Simulation summary

- CCCHO adsorbed on Mo(321): rev-vdW-DF2 shortest C-Mo distance (adsorbate C, surface Mo) 2.10 Å, shortest O-Mo distance (adsorbate O, surface Mo) 2.10 Å, max. C-C bond length (adsorbate) 1.46 Å, adsorbate C–H bond length 1.09 Å, adsorbate C–O bond length 1.40 Å
- NiAl (space group Pm-3m), under a constant hydrostatic pressure of 4 GPa, in tension along [111], other stresses relaxed, stress and strain counted from the hydrostatic state: r2SCAN (remark: past the first instability in r2SCAN) stiffness of the softest long-wavelength acoustic mode at a tensile strain of 15% 14.2 GPa, stiffness of the softest long-wavelength acoustic mode at a tensile strain of 17.5% 9.6 GPa, stiffness of the softest long-wavelength acoustic mode at a tensile strain of 20% 5.1 GPa
- polar orthorhombic Hf0.5Zr0.5O2 with Ce substituting for 18.8% of the cations, σ = 0, single SQS configuration, Hf13Zr13Ce6O64: r²SCAN+rVV10 crystal density 7.963 g/cm3, effective IR-active phonon frequency 279 cm-1
- bare Ru(0001) slab, inhibitor layer of pinacolborane (bound by HBpin → BC6H12O2* + ½ H2), simulation cell cross-section 1.57 nm²: rev-vdW-DF2//r²SCAN+rVV10 (remark: r2SCAN+rVV10 missed its lab check on layers' densities and losses) reaction energy per added molecule from 0 to 0.6 per nm² -1.42 eV, reaction energy per added molecule from 0.6 to 1.3 per nm² -1.29 eV, reaction energy per added molecule from 1.3 to 1.9 per nm² -1.22 eV, reaction energy per added molecule from 1.9 to 2.5 per nm² -0.51 eV, reaction energy per added molecule from 2.5 to 3.2 per nm² 2.61 eV
- gaseous Zr(OMe)4(SMe2): PBE0-D3(BJ) μ 2.05 D, E_HOMO -6.79 eV, calculated E_gap (HOMO-LUMO) 6.53 eV, ZPE 635.9 kJ/mol, absolute entropy at 298 K (standard state) 653 J/(mol K), harmonic frequency of the strongest IR band 1212 cm-1
- amorphous SiO2 with 4.1 OH per nm², reaction [C2H3O2]* + HfCpCl3 → Cl* + [C2H3O2]Hf(C5H5)Cl2 (HfCpCl3 = trichloro(cyclopentadienyl)hafnium) at a full inhibitor layer of acetic acid (bound by AcOH + OH* → C2H3O2* + H2O; 3.4 per nm²), 1.45 nm² cell: rev-vdW-DF2//r²SCAN+rVV10 (remark: not checked against measurements; one patch of a glass that a learned potential made; the slab has a lower form) reaction energy to the adsorbed products, relative to the separated reactants -0.66 eV, reaction energy from the separated reactants to the separated products 0.26 eV
- the reaction AlH2Br* → AlH2* + Br* on Al-terminated Al3Ti(110): optB88-vdW//rev-vdW-DF2 (remark: the same calculation in rev-vdW-DF2 missed its lab check; the top lies below the separated reactants or products) intrinsic activation energy of the surface step, from the adsorbed reactant 0.21 eV, Ea,app (from the gas-phase reactant) -1.69 eV
- isolated neutral H–Zr atom pair, head-on approach along the lowest potential curve found, at the stated c.m. energy: scalar-relativistic Hartree-Fock (remark: not checked against measurements) apsis of the collision at 1000 eV 0.1812 Å, apsis of the collision at 3000 eV 0.0960 Å
- Li2RhIn (space group F-43m): PBEsol lattice constant a 6.227 Å
- amorphous In-Ga-O with In:Ga = 3:1, O atom (neighbours In at 1.99 Å (which has 4 O), In at 2.05 Å (5 O), In at 2.13 Å (6 O); 2.01 Å from the defect) at an O vacancy (charge +2; the missing O was bonded to 3 In; nearest metals In at 2.2 Å, In at 2.3 Å, In at 2.3 Å, In at 3.6 Å and In at 3.6 Å), 1 eV smearing, energy calibration from the experimental ZnO peak position: LAK with a full core hole on r²SCAN geometries (remark: such values missed their lab check; a learned potential made the glass) O K-edge XANES onset energy at σ = 0.25 Mb 531.01 eV, O K-edge XAS centroid (528–548 eV) 538.74 eV, X-ray absorption peak energy Ep (O K edge, 1st of 4 peaks) 533.5 eV, O K-edge XAS peak position (peak 2 of 4) 539.5 eV, O K-edge absorption peak energy (3rd of 4 peaks) 541.0 eV, oxygen K-edge absorption peak energy (4th of 4 peaks) 545.7 eV
- tetragonal pentatantalum trisilicide, cell and coordinates from the r²SCAN meta-GGA: HSE06 + Boltzmann transport with a constant mean free path (remark: the same calculation in r2SCAN missed its lab check) low-field ordinary Hall constant at 295 K for a field applied along the a direction (positive if hole-like) -4.09 ×10⁻¹⁰ m³/C, RH (ordinary, B → 0, B ∥ c, T = 295 K, negative if electron-like) -5.53 ×10⁻¹⁰ m³/C, directional mean of the ordinary Hall coefficient for ωcτ ≪ 1 at 295 K (RH < 0 for electrons) -4.57 ×10⁻¹⁰ m³/C
- the aqueous cleavage of the Si-N bond of Si(NH2)2(OH)-NHSiH3 (a cluster model of silicon nitride) by HF, 3 further explicit waters, etchant at 1 mol/L, associative path: ωB97M-V/SMD//B3LYP-D4 (remark: this method missed its lab check; the change with temperature is unreliable; probably overstates the barrier, as another protonated group would leave first; ωB97M-V's Si-N barriers are far below those from measured etch rates) effective activation Gibbs energy at 80 °C (maximum rise above the lowest preceding minimum, reactants included) 54.0 kJ/mol, per-bond log10 TST rate (rate in s⁻¹) for 1 M etchant at T = 80 °C 4.9
- amorphous InGaZnO4 of low density (4.75 g/cm³), O atom (bonded to 1 In, 1 Ga and 1 Zn; 3.36 Å from the defect) at interstitial H (charge -1; as H on metal; nearest metals In at 1.7 Å, Ga at 2.8 Å, Ga at 3.5 Å and Zn at 3.7 Å): r2SCAN (remark: not checked against measurements; a learned potential made the glass; usually not the lowest form at this charge; without the cell's charged background, about 0.2 eV higher per unit of positive charge; with the core hole its sign may differ) initial-state O 1s core-level shift (CLS) from the mean O binding energy in the defect-free film -0.48 eV, initial-state contribution to the O 1s binding energy shift, referenced to the same atom with no defect present -0.11 eV
- diamond cubic silicon, substitutional indium impurity neighboring the carbon interstitial, lowest-energy structure taken separately for each charge: HSE06 relaxation volume in charge state -1 with the Fermi level at the valence band maximum 18.1 Å^3, ΔV_rel (q = -1, EF = EC) 21.0 Å^3, lower bound over defect orientations of the formation energy change per unit tensile biaxial strain in the (001) plane, charge -1, Fermi level at VBM -227 meV/%, (dE_f/dε_∥)_max over orientations, (001) biaxial strain, tension positive, q = -1, EF = E_VBM 35 meV/%, rate of change of the formation energy with uniaxial-stress tensile strain along [110], q = -1, Fermi energy at the valence band edge, lowest value over orientations -150 meV/%, strain coefficient of the formation energy (tension positive) for uniaxial loading along [110] with free lateral relaxation, most positive over orientations, charge -1, Fermi level at EV 73 meV/%
- the gas-phase reaction In(NMe2)3 + H2O → In(NMe2)2(OH) + HNMe2: transition-state theory on r²SCAN-D4//PBE0-D3(BJ) (remark: not checked against measurements; the saddle lies below the separated products; the reactants first form a complex; the barrier from the reactants' complex may be much higher; at the collision or kT/h limit) log10(k′/s⁻¹), with k′ the pseudo-first-order rate constant at 100 Pa co-reactant and 200 °C 7.0, log10(k′/s⁻¹), with k′ the pseudo-first-order rate constant at 100 Pa co-reactant and 300 °C 6.9
- OH-terminated amorphous TiO2 (4.1 OH nm⁻²), reaction MoCl5 → MoCl4* + Cl* at a full inhibitor layer of aniline (bound by aniline + OH* → C6H6N* + H2O; 2.7 per nm²), in-plane cell area 1.46 nm², pressure of the gas 10 Pa: transition-state theory on r²SCAN+rVV10 (remark: not checked against measurements; its electronic state is in doubt; one patch of a glass that a learned potential made; the product can fall back, so it assumes a further step that takes 1 s; with estimated vibrations) base-10 logarithm of the per-site net rate in s⁻¹ at 250 °C, assuming no competing reactions 3.8, base-10 logarithm of the per-site net rate in s⁻¹ at 400 °C, assuming no competing reactions 0.4, base-10 logarithm of the per-site net rate in s⁻¹ at 550 °C, assuming no competing reactions -2.2